DFT results

ZnSe (zinc selenide) (No. 216), Fe on Zn's site at the perfect screw dislocation, Burgers vector 1/2⟨110⟩, line along ⟨110⟩, lowest-energy core found, one defect per 16.0 Å of dislocation line | r2SCAN | Fe nearest-neighbour distance at the dislocation core (q = 0): 2.47 angstrom | Löwdin charge on Fe at the dislocation core in charge state 0: 1.00 e | Hirshfeld moment on the Fe atom at the dislocation core (q = 0): 3.50 Bohr magnetons | distance of the lowest-energy site from the dislocation core centre, charge state 0: 2.7 angstrom | excess Voronoi cell volume in the defect-free core at its preferred segregation site (charge state 0): 0.1 %
InP (indium phosphide) (No. 216), Fe on In's site at the P core of the 30° Shockley partial, Burgers vector 1/6⟨112⟩, line along ⟨110⟩, glide plane (111), core structure: glide set, with its core atoms paired along the line, one defect per 16.7 Å of line | r2SCAN | Fe nearest-neighbour distance at the dislocation core (q = -1): 2.40 angstrom | Löwdin charge on Fe at the dislocation core in charge state -1: 0.99 e | Hirshfeld moment on the Fe atom at the dislocation core (q = -1): 3.39 Bohr magnetons | distance of the lowest-energy site from the dislocation core centre, charge state -1: 1.9 angstrom | excess Voronoi cell volume in the defect-free core at its preferred segregation site (charge state -1): 9.8 %